We ran r2SCAN meta-GGA on Ac₃MnSi₅ (Fdd2, orthorhombic) and found that its highest magnetic moment on any atom is 3.57 μB, its μ0M is 0.20 T, its unsigned degree of spin polarisation at EF is 22 % and its energy of the lowest non-ferromagnetic order relative to the ferromagnetic state is 24 meV per magnetic atom.
We ran r2SCAN meta-GGA on CrHf₂N₄ (R3m, rhombohedral) (remark: the magnetic order is undecided) and found that its highest magnetic moment on any atom is 1.72 μB, its μ0M is 0.26 T, its unsigned degree of spin polarisation at EF is 58 % and its energy of the lowest non-ferromagnetic order relative to the ferromagnetic state is 0.0 meV per magnetic atom.
When La₅Si₃ (P6₃/mcm, hexagonal) is calculated with r2SCAN meta-GGA, the highest magnetic moment on any atom is 0.21 μB, the μ0M is 0.12 T, the unsigned degree of spin polarisation at EF is 34 % and the energy of the lowest non-ferromagnetic order relative to the ferromagnetic state is 14 meV per magnetic atom.
We ran r2SCAN meta-GGA on Fe₆SnSb₃ (P6₃/m, hexagonal) and found that its highest magnetic moment on any atom is 2.89 μB, its μ0M is 1.06 T, its unsigned degree of spin polarisation at EF is 41 % and its energy of the lowest non-ferromagnetic order relative to the ferromagnetic state is 27 meV per magnetic atom.